Simulation summary

When ReMoS$_2$Te$_2$ in P3m1, trigonal (-0.8% uniaxial strain along [0001]) is calculated with PBE+D3(BJ), the mean strain normal to the load axis is 0.108 %. We ran r²SCAN on PbAu$_2$Ca$_2$ in P4/mbm, tetragonal (+2% uniaxial strain along [110]) and found that its mean strain normal to the load axis is -0.661 %. We ran PBEsol on AlGaP$_2$ in P3m1, trigonal (+2% uniaxial strain along [1-100]) and found that its mean strain normal to the load axis is -0.470 %. We ran PBE+D3(BJ) on WMoSe4 in P-3m1 (-0.5% uniaxial strain along [11-20]) and found that its mean strain normal to the load axis is 0.092 %. When Cu$_3$AsSe$_4$ in I$\bar{4}$2m, tetragonal (-0.75% uniaxial strain along [001]) is calculated with PBEsol, the mean strain normal to the load axis is 0.292 %. When IrTiO$_4$ in I$\bar{4}$m2, tetragonal (+1% uniaxial strain along [110]) is calculated with PBE, the mean strain normal to the load axis is -0.420 %. When InSc$_3$N$_4$ in R$\bar{3}$m, rhombohedral (+1.2% uniaxial strain along [1-100]) is calculated with PBE, the mean strain normal to the load axis is -0.246 %. We ran PBE on NaYF4 in R-3m (+0.5% uniaxial strain along [0001]) and found that its mean strain normal to the load axis is -0.076 %. We ran PBE on HgCdSSe in P3m1, trigonal (+0.75% uniaxial strain along [11-20]) and found that its mean strain normal to the load axis is -0.271 %. When Mn$_2$Sb$_2$Te$_5$ in P$\bar{3}$m1, trigonal (+1.5% uniaxial strain along [11-20]) is calculated with PBE+D3(BJ), the mean strain normal to the load axis is -0.445 %. When ferric oxide in R$\bar{3}$c, rhombohedral (-1% uniaxial strain along [0001]) is calculated with PBE, the mean strain normal to the load axis is 0.375 %. We ran PBE+D3(BJ) on GaInS$_2$ in P$\bar{6}$m2, hexagonal (-0.75% uniaxial strain along [1-100]) and found that its mean strain normal to the load axis is 0.186 %. We ran PBEsol on NbCrGe in P-62m (+3% uniaxial strain along [0001]) and found that its mean strain normal to the load axis is -1.006 %. When Cu2S in P43212 (+1% uniaxial strain along [110]) is calculated with r²SCAN, the mean strain normal to the load axis is -0.404 %. When stannite copper cadmium tin selenide (+3% uniaxial strain along [110]) is calculated with r²SCAN, the mean strain normal to the load axis is -0.991 %. When SnCd3Se2Te2 in P4mm (-0.8% uniaxial strain along [110]) is calculated with rev-vdW-DF2, the mean strain normal to the load axis is 0.199 %. We ran PBEsol on AlBiSc$_2$O$_6$ in R3, rhombohedral (-1% uniaxial strain along [0001]) and found that its mean strain normal to the load axis is 0.267 %. We ran rev-vdW-DF2 on TlSbPF in R3m (-1.5% uniaxial strain along [1-100]) and found that its mean strain normal to the load axis is 0.736 %. When Zn$_2$SnMgO$_4$ in P$\bar{4}$2m, tetragonal (+0.8% uniaxial strain along [001]) is calculated with PBE, the mean strain normal to the load axis is -0.311 %. We ran PBEsol on RuWTa$_2$ in P4/mmm, tetragonal (-1.5% uniaxial strain along [110]) and found that its mean strain normal to the load axis is 0.516 %. When ZnMgSe$_2$ in R3m, rhombohedral (+0.5% uniaxial strain along [11-20]) is calculated with PBEsol, the mean strain normal to the load axis is -0.161 %. When Co3NiSi4 in R3 (+1.2% uniaxial strain along [0001]) is calculated with LDA, the mean strain normal to the load axis is -0.322 %. When manganese cobalt silver antimonide (Mn₂CoAgSb₂) in No. 160 (-2% uniaxial deformation along [112̄0]) is calculated with PBE, the mean strain normal to the load axis is 0.789 %. When Ge7Si3 in R3m (+4.5% uniaxial strain along [0001]) is calculated with PBE, the mean strain normal to the load axis is -0.550 %.